At the ωB97M-V//ωB97X-D3(BJ) level, the gas-phase dissociation Pt(CO)3(CNMe)⁺ → Pt(CO)3⁺ + CNMe (CNMe: methyl isocyanide) (remark: not checked against measurements; far from the other functionals) shows an energy of dissociation at 0 K of 1.88 eV.